DFT results

r2SCAN gives YbMgGa in Pnma, #62 a G of 27 GPa and an elastic modulus (E) of 69 GPa. r2SCAN predicts that Re5Ru2B4 in R-3m has a G of 206 GPa and an elastic modulus (E) of 519 GPa. r2SCAN gives Li$_2$YBO$_4$ in I$\bar{4}$2m, #121 a G of 93 GPa and an elastic modulus (E) of 236 GPa. r2SCAN predicts that BaCu6As2 in P4/mmm has a G of 27 GPa and an elastic modulus (E) of 73 GPa. r2SCAN predicts that Ir$_2$VGa in Fm$\bar{3}$m, #225 has a G of 61.7 GPa. r2SCAN+rVV10 gives NiPt(CN)6 in Fm-3m a G of 19 GPa and an elastic modulus (E) of 51 GPa. r2SCAN predicts that TiPt$_4$InSi in P4/mmm, #123 has a G of 74 GPa and an elastic modulus (E) of 199 GPa. r2SCAN predicts that V$_2$Be$_3$Si in R$\bar{3}$m, #166 has a G of 183.5 GPa and an elastic modulus (E) of 414 GPa. r2SCAN gives Heusler Co$_2$TiGa a G of 110 GPa and an elastic modulus (E) of 274 GPa. r2SCAN predicts that lithium tetrafluoroberyllate in Fd$\bar{3}$m, #227 has a G of 56.6 GPa and an elastic modulus (E) of 140 GPa. r2SCAN+rVV10 predicts that TlAl$_2$SbO$_6$ in P$\bar{3}$, #147 has a G of 36 GPa and an elastic modulus (E) of 88 GPa. r2SCAN predicts that LiLuTl in P63/mmc has a G of 40.9 GPa and an elastic modulus (E) of 98 GPa.